Calculated properties

[transition-state theory on r2SCAN+rVV10] individual Mn atom on the (111) surface of Al (remark: this method missed its lab check on barriers; only a scale, as the barrier is under 3 kT): rate per path of hopping in the easiest direction (25 °C) = 5.3e+11 s⁻¹, rate per path of hopping in the easiest direction (100 °C) = 7e+11 s⁻¹, rate per path of hopping in the easiest direction (250 °C) = 9.7e+11 s⁻¹, rate per path of hopping in the easiest direction (400 °C) = 1.2e+12 s⁻¹
[transition-state theory on HSE06-D3(BJ)//r2SCAN+rVV10] amorphous SiO2 with 4.1 OH per nm², HfCl4 adsorbed on a full inhibitor layer of dichlorodimethylsilane (bound by SiMe2Cl2 + H* → SiC2H6Cl* + HCl; 2.8 per nm²), less one molecule per cell,, 1.45 nm² cell (remark: not checked against measurements; one patch of a glass that a learned potential made; the slab has a lower form; with estimated vibrations): Arrhenius activation energy of molecular desorption (250 °C) = 1.03 eV, log10 of the rate constant of molecular desorption in s⁻¹ (150 °C) = 5.4, log10 of the rate constant of molecular desorption in s⁻¹ (250 °C) = 7.7, log10 of the rate constant of molecular desorption in s⁻¹ (350 °C) = 9.3
[transition-state theory on HSE06-D3(BJ)//r2SCAN+rVV10] amorphous Al2O3 with 7.2 OH per nm², reaction Mo(cht)(CO)3 → Mo(cht)(CO)2* + CO (Mo(cht)(CO)3 = tricarbonyl(cycloheptatriene)molybdenum) at a full inhibitor layer of (dimethylamino)trimethylsilane (bound by SiMe3(NMe2) + H* → SiC3H9* + C2H7N; 2.7 per nm²), less one molecule per cell,, 1.11 nm² cell, gas at 10 Pa (remark: not checked against measurements; one patch of a glass that a learned potential made; the slab has a lower form; with estimated vibrations): Arrhenius activation energy of desorption of the gaseous product (250 °C) = 0.23 eV, log10 of the rate constant of desorption of the gaseous product in s⁻¹ (250 °C) = 12.1
[harmonic transition-state theory on rev-vdW-DF2] surface step C2H5* + O* → CH3CH* + OH* on the (111) face of copper (remark: this method missed its lab check on barriers): log10 of the forward rate constant in s⁻¹ (200 °C, per site at unit coverages) = 2.8, log10 of the forward rate constant in s⁻¹ (300 °C, per site at unit coverages) = 4.6, log10 of the forward rate constant in s⁻¹ (400 °C, per site at unit coverages) = 5.8, log10 of the backward rate constant in s⁻¹ (300 °C, per site at unit coverages) = 4.9
[r2SCAN+rVV10] Zr(NEtMe)4 adsorbed on amorphous InGaZnO4 with 6.9 OH per nm², coverage 0.43 per nm², intact (remark: one small patch, and a learned potential made the glass; the surface is metastable, as it has a lower form; at best metastable, as a reacted form is lower in r2SCAN+rVV10): deformation energy of the surface = 1.44 eV, deformation energy of the adsorbate = 1.44 eV, interaction energy of the deformed adsorbate and surface = -5.20 eV, nonlocal dispersion term of the adsorption energy = -1.05 eV
[scalar-relativistic r2SCAN] neutral Sc atom interacting with a neutral Rb atom in vacuum, lowest state identified, negative values mean the rubidium end is negative: dipole moment (0.25 Å apart) = 1.57 D, dipole moment (0.3 Å apart) = 1.73 D, dipole moment (0.35 Å apart) = 2.01 D, dipole moment (0.4 Å apart) = 1.36 D, dipole moment (0.45 Å apart) = 1.62 D, dipole moment (0.5 Å apart) = 1.98 D
[harmonic transition-state theory on r2SCAN+rVV10//rev-vdW-DF2] ligand dissociation Rh(CF3C(O)CC(CF3)O)(CO)2* → Rh(CO)2* + CF3C(O)CC(CF3)O* on the (111) facet of Rh (remark: the same calculation in rev-vdW-DF2 missed its lab check on barriers; the barrier may be far too high, as the path may not begin at the reactant's lowest pose; the slab's lower magnetic state isn't used): log10 of the forward rate constant in s⁻¹ (200 °C) = 5.1, log10 of the forward rate constant in s⁻¹ (300 °C) = 6.6, log10 of the forward rate constant in s⁻¹ (400 °C) = 7.7, log10 of the backward rate constant in s⁻¹ (300 °C, per site at unit coverages) = 7.1
[r2SCAN + Kubo-Greenwood on PBEsol geometries] TiN (titanium(III) nitride) [Fm-3m, No. 225], random distribution of nitrogen vacancies, concentration 6% on the nitrogen sublattice, 2.9 per 100 sites overall, frozen ions, orientationally averaged (remark: not checked against measurements): residual resistivity = 42.2 μΩ cm, residual resistivity per defect concentration = 15 μΩ cm per % of sites
[r2SCAN] cubic scandium(III) oxide, Cr interstitial: Bader charge of the Cr atom (defect charge +5) = 2.08 e, Bader charge of the Cr atom (defect charge +4) = 1.94 e, Bader charge of the Cr atom (defect charge +3) = 1.70 e, Bader charge of the Cr atom (defect charge +2) = 1.38 e, Bader charge of the Cr atom (defect charge +1) = 1.07 e, Bader charge of the Cr atom (defect charge 0) = 0.74 e
[HSE06 on r2SCAN+rVV10 geometries] antipolar Pbca phase of HfO2 with Ba substituted on 3.12% of the cation sites and 1.56% of the O sites vacant for charge compensation, εxx = εyy = +1% referred to the polar phase's (001) plane, this phase's own lowest-energy orientation, one SQS realization, Hf31BaO63 (remark: not checked against measurements): highest filled level relative to the polar Pca21 film's (aligned at the anions) = -0.06 eV, lowest empty level relative to the polar Pca21 film's (aligned at the anions) = 0.23 eV
[DD-r2SCAN] diamond cubic Si [Fd-3m], O on Si's site, in its lowest form at each charge: lowest principal value of the elastic dipole (positive if it expands the crystal) (charge 0) = -15.1 eV, middle principal value of the elastic dipole (positive if it expands the crystal) (charge 0) = -14.9 eV, highest principal value of the elastic dipole (positive if it expands the crystal) (charge 0) = 3.7 eV
[ωB97M-V without VV10//ωB97X-D3(BJ)] gaseous LaI3, name: lanthanum triiodide (remark: not checked against measurements): mean static electronic polarizability = 23.4 Å³
[r2SCAN ΔSCF on r2SCAN+rVV10 geometries] hydroxylated monoclinic HfO2(001), with 7.6 bridging OH per nm², surface O atom (bonded to 2 Hf, and to Si of the adsorbate; accepting an H bond from O; 0.1 Å below the adsorbate-free surface's top heavy atom) beside reacted SiMe3Cl (split into C3H9Si (on O) and Cl (on Hf)), coverage 0.95 per nm² (remark: its lab check passed, but had no case like this; other products may be lower): core-level O 1s binding energy (from the vacuum level of the adsorbate-free surface, calibrated to one measured line) = 536.22 eV, core-level O 1s binding-energy shift (relative to the substrate's own line) = 0.92 eV, initial-state part of the O 1s shift (relative to the substrate's own line) = 0.45 eV, final-state (screening) part of the O 1s shift (relative to the substrate's own line) = 0.47 eV
[PBEsol on HSE06 geometries] cubic indium sesquioxide, Si at the In position adjacent to a native O interstitial, charge 0, spin 1/2, on the In site with 6 O at a mean 2.19 Å, about C1 symmetry, nucleus: O with 1 Si at 1.62 Å and 1 In at 2.47 Å, part of the defect, 2.09 Å from the atom with the most spin (remark: this charge is never the stable one; the sign means little, as η is near 1): quadrupole coupling eQVzz/h of ¹⁷O = 4.54 MHz
[B2GP-PLYP-D3(BJ)//ωB97X-D3(BJ)] O⁻ + IrCl4⁺ ion-pair channel of gas-phase IrOCl4 under electron impact (remark: not checked against measurements): thermochemical threshold energy at 0 K = 11.03 eV
[rev-vdW-DF2] adsorbed atomic nickel on Ni/Si-terminated NiSi(111), in-plane cell area 1.16 nm² (remark: the surface itself rearranges; at best metastable in rev-vdW-DF2; lies above a mixture of thinner and denser layers in rev-vdW-DF2; may be far too high, as forms that rebuild the surface were set aside): work function (15.5 per nm²) = 5.03 eV, mean Bader charge per adsorbate (15.5 per nm²) = -0.28 e